{"formula": "Pb2HfNbSe6", "sg": "P4/mmm", "xc": "SOGGA", "spectral reflectance at 589 nm [%]": 47.27, "optical constant n at 589 nm": 2.923, "Im(ñ) at 589 nm": 2.604, "optical constant n at 193 nm": 1.335, "Im(ñ) at 193 nm": 1.584}
{"formula": "CoTi3Cu4", "sg": "P4mm", "case": "applied [110]–[001] shear of +3.6%", "xc": "DFT (PBEsol)", "spectral reflectance at 589 nm [%]": 62.91, "optical constant n at 589 nm": 2.676, "Im(ñ) at 589 nm": 3.918, "optical constant n at 193 nm": 1.069, "Im(ñ) at 193 nm": 1.995}
{"formula": "CuPtCo2O4", "sg": "P2/m", "xc": "TM", "spectral reflectance at 589 nm [%]": 40.45, "optical constant n at 589 nm": 3.084, "Im(ñ) at 589 nm": 2.009, "optical constant n at 193 nm": 1.644, "Im(ñ) at 193 nm": 1.688}
{"formula": "CaCuTe2", "sg": "P4/mmm", "xc": "r2SCAN meta-GGA", "spectral reflectance at 589 nm [%]": 21.54, "optical constant n at 589 nm": 2.251, "Im(ñ) at 589 nm": 0.952, "optical constant n at 193 nm": 1.992, "Im(ñ) at 193 nm": 1.926}
{"formula": "Fe4Co3PtB4", "sg": "Amm2", "xc": "r2SCAN meta-GGA", "remark": "doubtful: two programs disagree under PBEsol", "spectral reflectance at 589 nm [%]": 55.01, "Im(ñ) at 589 nm": 3.297, "Im(ñ) at 193 nm": 1.935}
{"formula": "Au4Ge", "sg": "P4/nbm", "xc": "r2SCAN meta-GGA", "spectral reflectance at 589 nm [%]": 71.95, "optical constant n at 589 nm": 2.354, "Im(ñ) at 589 nm": 4.724, "Im(ñ) at 193 nm": 1.767}
{"formula": "Cd3ZnS3Se", "sg": "P4/mmm", "xc": "DFT (PBEsol)", "spectral reflectance at 589 nm [%]": 32.40, "optical constant n at 589 nm": 3.632, "Im(ñ) at 589 nm": 0.188, "optical constant n at 193 nm": 1.317, "Im(ñ) at 193 nm": 1.992}
{"formula": "Pd2In3", "sg": "P-3m1", "case": "+2.4% biaxial strain in the (0001) plane", "xc": "TASK", "spectral reflectance at 589 nm [%]": 58.89, "optical constant n at 589 nm": 3.235, "Im(ñ) at 589 nm": 3.680, "optical constant n at 193 nm": 1.184, "Im(ñ) at 193 nm": 1.871}
{"formula": "Si5C3", "sg": "P-4m2", "case": "constrained to the Ge5C3 lattice", "xc": "DFT (PBEsol)", "spectral reflectance at 589 nm [%]": 31.93, "optical constant n at 589 nm": 3.233, "Im(ñ) at 589 nm": 1.040, "optical constant n at 193 nm": 1.192, "Im(ñ) at 193 nm": 2.652}
{"formula": "Ga4N3P", "sg": "Cm", "xc": "DFT (PBEsol)", "spectral reflectance at 589 nm [%]": 24.23, "optical constant n at 589 nm": 2.920, "Im(ñ) at 589 nm": 0.223, "optical constant n at 193 nm": 2.528, "Im(ñ) at 193 nm": 2.109}
{"formula": "BaAgSbO4", "sg": "P-42c", "xc": "r2SCAN meta-GGA", "spectral reflectance at 589 nm [%]": 10.09, "optical constant n at 589 nm": 1.927, "Im(ñ) at 589 nm": 0.077, "optical constant n at 193 nm": 1.859, "Im(ñ) at 193 nm": 0.438}
{"formula": "ZnCdSbN3", "sg": "Cm", "xc": "B3PW91", "spectral reflectance at 589 nm [%]": 20.15, "optical constant n at 589 nm": 2.547, "Im(ñ) at 589 nm": 0.421, "optical constant n at 193 nm": 2.215, "Im(ñ) at 193 nm": 1.089}